RPBE on r2SCAN geometries run on AlRu (#221), vacancy-assisted K migration, occupying the Al lattice site, associated with a missing Al atom (remark: not checked against measurements; a structure wasn't relaxed in its final electronic state; the vacancy wasn't relaxed in its final electronic state; in the lowest pair an atom of Ru has filled the Al vacancy and left its own site empty) finished: solute-vacancy binding energy (positive if they attract) = 1.57 eV